Simulation summary

In₂GeSiO₇ (Cm)
functional: HSE06+D3(BJ)-ATM
calculated widest gap near the Fermi level: 4.250 eV
calculated gap between filled and empty levels: 4.250 eV

Ta₂W (Fmmm)
functional: LDA
density of states within about 0.2 eV of the Fermi level: 0.903 states/eV per atom
mean Fermi velocity: 5.771 10⁵ m/s

MgCdZn₄O₆ (Cm)
functional: HSE
remark: doubtful: it includes the strain energy of another functional's geometry
energy of mixing from MgZn2O3 and CdZn2O3 in the Cm structure: -1.206 meV/atom

MgZnSi₂O₆ (R3), vanadium incorporated on the Si sublattice (site 1 of 2), x_V = 12.5%
functional: HSE03
remark: doubtful
calculated widest gap near the Fermi level: 2.946 eV

SiC₄ (R3m), neutral C vacancy (site 7 of 8), 40-atom host supercell, Si-rich regime
functional: PBE+D3
remark: doubtful: it includes the strain energy of another functional's geometry
defect formation energy: 2.10 eV

fcc Ba, (111) face, 3.6 Å slab
functional: WC
calculated band gap: 0.00 eV
expt.: bulk Ba (bcc, Im-3m): band gap = 0 eV (a metal, no gap)

Fe (Fm3̄m), (111) face, 9.8 Å slab
functional: GGA-PBEsol
remark: doubtful
density of states within about 0.2 eV of the Fermi level: 1.819 states/eV per atom

AlAs, (110) face, 12.2 Å slab
functional: LDA
ionization potential: 5.53 eV
expt.: AlAs (F-43m): ionisation energy = 6 eV

rhombohedral BaTiO₃, neutral Ti self-interstitial, 35-atom supercell
functional: GGA-PBE
remark: doubtful: the moment doesn't fit the electron count, so bands are partly filled on this k-mesh
net spin moment of the cell: 1.705 μB
largest spin moment on one atom: 0.610 μB

CdGeN₂ (R3m)
functional: SevenNet-l3i5 (machine-learned potential)
shear modulus (Hill average): 45.59 GPa
Young's modulus (Hill average): 122.1 GPa
elastic constant C11: 176.4 GPa
elastic constant C12: 88.44 GPa
elastic constant C13: 88.30 GPa
elastic constant C33: 281.4 GPa

Pd4S (P-421c), (100) surface, 10.1 Å film
functional: r²SCAN
density of states within about 0.2 eV of the Fermi level: 0.776 states/eV per atom

CdSnP₂ (R3m), (112̄0) face, 4.2 Å slab
functional: vdW-DF-C09
ionization potential: 5.44 eV

MgTaReZn (F-43m), Cr substituting for Re, 1 in 8
functional: GGA-PBEsol
lattice constant a: 6.300 Å
mean distance from the doped site to its 8 nearest neighbours: 2.714 Å
change in volume per atom: -0.301 %

corundum-type In₂O₃, (0001) face, 7.4 Å slab
functional: GGA-PBE
mean distance to the nearest neighbour: 2.083 Å
distance between the film's outermost nuclei: 4.954 Å
shortest distance between two atoms: 2.003 Å

InBi, (110) thin film, slab thickness of about 10 Å
functional: GGA-PBE
ionization potential: 4.14 eV

α-quartz GeO₂ (P3₂21), neutral O self-interstitial, 27-atom supercell
functional: LDA
calculated widest gap near the Fermi level: 2.337 eV
calculated gap between filled and empty levels: 2.337 eV
expt.: undoped GeO2 (hexagonal, quartz type, P3121): band gap = 6.6 eV

CuFeOSe (P3m1), (112̄0) face, 3.5 Å slab
functional: GGA-PBE
remark: not the ground state
surface energy: 0.17 J/m²

Pd₇Ga₃ (C2/m), In incorporated on the Pd sublattice (site 4 of 4), x_In = 14.3%
functional: optB86b-vdW
density of states within about 0.4 eV of the Fermi level: 0.370 states/eV per atom

Ba₅P₄ (Pnma), (001) face, 8.4 Å slab
functional: GGA-PBEsol
electron affinity: 1.34 eV

Al
functional: GGA-PBE
density of states within about 0.2 eV of the Fermi level: 0.389 states/eV per atom
mean Fermi velocity: 14.96 10⁵ m/s

ZrNBr, S incorporated on the Br sublattice in a sheet, x_S = 12.5%
functional: GGA-PBEsol
remark: doubtful
work function: 6.13 eV

Ta₃Nb₂Si₂C₃ (Imm2)
functional: r²SCAN
remark: doubtful: it includes the strain energy of another functional's geometry
energy of mixing from Ta3Nb2C5 and Ta3Nb2Si5 in the Immm structure: 296.7 meV/atom

GaAl₃Sb₂As₂ (Amm2)
functional: revPBE
hole mass (harmonic mean over directions): 0.144 m_e

Na6SiTe (P-6m2), (11-20) surface, 5.3 Å film
functional: LDA
density of states within about 0.2 eV of the Fermi level: 0.231 states/eV per atom

NaCl-type RbBr, (110) face, 9.7 Å slab
functional: GGA-PBEsol
ionization potential: 5.52 eV

Ag2ZnSiSe4 (I-4)
functional: optB88-vdW
remark: doubtful
hole mass (harmonic mean over directions): 0.281 m_e

monoclinic InGaO3 (C2/m)
functional: GGA-PBEsol
energy of formation: -1.78 eV per atom

CoNiSnSi (P4mm), (110) face, 9.1 Å slab
functional: LDA
surface energy: 1.05 J/m²

PbSbS₂Br (C2/m), (100) face, 20.5 Å slab
functional: r²SCAN
ionization potential: 5.19 eV

HgZnSe2 (P3m1), (11-20) surface, 8.3 Å film
functional: GGA-PBE
electron affinity: 4.29 eV

HfSnO4 (Pmn21)
functional: GGA-PBEsol
bulk modulus: 206 GPa

BiSbBr₆ (C2)
functional: PET-MAD-S 1.6+D3(BJ) (machine-learned potential)
lowest optical phonon at the zone centre (negative if imaginary): 33.56 cm⁻¹